Within r2SCAN+rVV10, Nb$_2$SiO$_7$ (space group P4$_2$/mcm) is found to have a net magnetic moment μ of 0.00 μ_B/atom. Within r²SCAN, MgZnMo$_2$N$_4$ (space group R3m) is found to have a net magnetic moment μ of 0.00 μ_B/atom. Sr$_2$AlS$_3$ (space group P-1) was studied in r²SCAN, where its net magnetic moment μ equals 0.00 μ_B/atom. Th$_2$PTe (space group R-3m) was studied in r2SCAN+rVV10, where its net magnetic moment μ equals 0.00 μ_B/atom. Ni$_4$Co$_3$V$_9$B$_{18}$N$_{18}$Cl$_{32}$ (space group P3m1) was studied in r²SCAN (remark: the magnetic order is undecided), where its net magnetic moment μ equals 0.12 μ_B/atom. CuGa$_2$RhS$_5$ (space group P2$_1$/m) was studied in r2SCAN+rVV10, where its net magnetic moment μ equals 0.00 μ_B/atom. Within r²SCAN, MnTiN$_2$ (space group P6$_3$mc) is found to have a net magnetic moment μ of 0.00 μ_B/atom. copper aluminium ditelluride (space group I-42d) was studied in r²SCAN, where its net magnetic moment μ equals 0.00 μ_B/atom. Within r2SCAN+rVV10, BiRu$_2$O$_5$ (space group P2$_1$) is found to have a net magnetic moment μ of 0.02 μ_B/atom. SrGaO (space group P2$_1$/m) was studied in r²SCAN, where its net magnetic moment μ equals 0.00 μ_B/atom. YHfRuO$_6$ (space group P-31c) was studied in GGA-PBEsol, where its net magnetic moment μ equals 0.00 μ_B/atom. LiCdBi (space group F-43m) was studied in r2SCAN+D4, where its net magnetic moment μ equals 0.00 μ_B/atom. Within r²SCAN, bismuth ruthenium oxide (space group Fd-3m) is found to have a net magnetic moment μ of 0.00 μ_B/atom. NaSrCaF5 (space group P212121) was studied in r²SCAN, where its net magnetic moment μ equals 0.00 μ_B/atom. Li$_6$TiSi (space group Pmmn) was studied in r²SCAN (remark: the magnetic order is undecided), where its net magnetic moment μ equals 0.02 μ_B/atom. Within r2SCAN+rVV10, Mn(NH$_2$)$_2$ (space group P4$_2$/nmc) is found to have a net magnetic moment μ of 0.00 μ_B/atom. orthorhombic terbium orthochromite was studied in r²SCAN (remark: 4f moments left out), where its net magnetic moment μ equals 0.00 μ_B/atom. CuHfSnO$_5$ (space group P2$_1$) was studied in r2SCAN+rVV10, where its net magnetic moment μ equals 0.00 μ_B/atom. Within r²SCAN, BeSiO$_3$ (space group C2/m) is found to have a net magnetic moment μ of 0.00 μ_B/atom. Within HSE, Fe2O3 (space group Imma) is found to have a net magnetic moment μ of 0.50 μ_B/atom. As measured, Fe2O3 (γ) has a saturation moment per atom of 0.46 μB (0 K). Within r2SCAN+rVV10, Al$_2$RhSe$_5$ (space group P2$_1$/c) is found to have a net magnetic moment μ of 0.00 μ_B/atom. Within r²SCAN, Ga$_6$Se (space group Pbcm) is found to have a net magnetic moment μ of 0.00 μ_B/atom. VRuAs (space group P-62m) was studied in GGA-PBEsol, where its net magnetic moment μ equals 0.00 μ_B/atom. Rb$_2$TiSe$_2$S (space group P-1) was studied in r2SCAN+rVV10, where its net magnetic moment μ equals 0.00 μ_B/atom. Hf$_2$GaN (space group P6$_3$/mmc) was studied in r²SCAN, where its net magnetic moment μ equals 0.00 μ_B/atom. Pt$_2$Se (space group Pm) was studied in r2SCAN+rVV10 (remark: the magnetic order is undecided), where its net magnetic moment μ equals 0.04 μ_B/atom. β-gallium sesquiselenide was studied in r2SCANh, where its net magnetic moment μ equals 0.00 μ_B/atom. NbMn$_5$Ru$_4$ (space group Cmmm) was studied in r²SCAN, where its net magnetic moment μ equals 0.00 μ_B/atom. Nb$_5$Fe$_4$Pd (space group C2/m) was studied in GGA-PBEsol, where its net magnetic moment μ equals 0.43 μ_B/atom. Within r2SCANh, KNa$_3$(O$_2$)$_4$ (space group C2/m) is found to have a net magnetic moment μ of 0.00 μ_B/atom. Ti$_3$Mn$_3$C (space group Fd-3m) was studied in GGA-PBEsol (remark: the magnetic order is undecided), where its net magnetic moment μ equals 0.10 μ_B/atom. Within r2SCAN+rVV10, OsSe$_6$ (space group P-3m1) is found to have a net magnetic moment μ of 0.00 μ_B/atom.